Simulation summary

Task: estimate the DFT-PBEsol result for 2-atom Cu cluster on H-covered Si(100)-(2×1), each dimer atom bearing one H (adsorbed without reacting with the surface) (remark: the same calculation in r2SCAN+rVV10 missed its lab check; an atom lies within the surface).
Answer: energy of the heaped or upright form less the flat-lying form 0.14 eV

Task: estimate the DFT-PBEsol result for Ce-doped m-ZrO2 (P21/c), 12.5 cat% Ce (coherent with the (001) plane of the polar phase at +2% biaxial strain, in its own most stable orientation, one SQS supercell (Zr28Ce4O64)) (remark: not checked against measurements).
Answer: direction-averaged clamped-strain static permittivity 22.2, clamped static ε_⊥ with the long axis and the twofold axis in-plane 24.8, mean high-frequency relative permittivity 5.55, minimum principal value of the static relative permittivity tensor at fixed strain 19.4, intermediate principal static dielectric constant at constant strain 22.4 and maximum principal value of the clamped static dielectric tensor (constant strain) 24.8